C6H5NO7PbS (space group P-1, no. 2), negative charge carriers (e⁻) | r2SCAN with spin–orbit coupling (remark: The electrons are so heavy that they may hop rather than move in bands, which the calculation assumes) | highest power factor over relaxation time (300 K): 4.1 ×10¹⁰ W/(m K² s) | highest power factor over relaxation time (600 K): 4.2 ×10¹⁰ W/(m K² s) | highest power factor over relaxation time (900 K): 4.0 ×10¹⁰ W/(m K² s)
beta-tin(II) selenide (space group Cmcm, no. 63), p-type conduction | r2SCAN with spin–orbit coupling (remark: The undoped crystal's own electrons and holes change the coefficient by 10 μV/K or more up to 10¹⁸ per cm³ at 600 K and up to 10¹⁹ at 900 K, and the second set's often at heavier doping and lower temperature too. Those values hang on the gap, and on giving electrons and holes the same relaxation time. r2SCAN usually makes a gap too narrow. HSE06 gives these bands a gap of 0.45 eV) | highest power factor over relaxation time (300 K): 16 ×10¹⁰ W/(m K² s) | highest power factor over relaxation time (600 K): 45 ×10¹⁰ W/(m K² s) | highest power factor over relaxation time (900 K): 74 ×10¹⁰ W/(m K² s)
Ca2MgAsP (space group Cmc2_1, no. 36), p-type conduction | r2SCAN with spin–orbit coupling | highest power factor over relaxation time (with a coefficient of at least 100 microvolt per K, 300 K): 7.6 ×10¹⁰ W/(m K² s)
sodium fluorotitanate (space group P321, no. 150), negative charge carriers (e⁻) | r2SCAN with spin–orbit coupling (remark: The electrons are so heavy that they may hop rather than move in bands, which the calculation assumes) | highest power factor over relaxation time (300 K): 0.70 ×10¹⁰ W/(m K² s) | highest power factor over relaxation time (600 K): 0.53 ×10¹⁰ W/(m K² s) | highest power factor over relaxation time (900 K): 0.39 ×10¹⁰ W/(m K² s)